First-principles data

formula, space group, system, functional, remark, log10 of the vacancies per host atom needed to trap half of the He (100 °C), log10 of the vacancies per host atom needed to trap half of the He (400 °C), log10 of the vacancies per host atom needed to trap half of the He (800 °C)
TiSi₂, Fddd, one He atom captured by the Si monovacancy, DFT (r2SCAN), not checked against measurements, -36.3, -20.2, -12.7
TaN, P6̄m2, one He atom captured by the N monovacancy, r2SCAN+rVV10 on rescaled r2SCAN geometries, not checked against measurements, -22.8, -13.2, -8.9
NiSi, Pnma, one He atom captured by the Si monovacancy, PBEsol on rescaled r2SCAN geometries, not checked against measurements, -31.7, -18.0, -11.6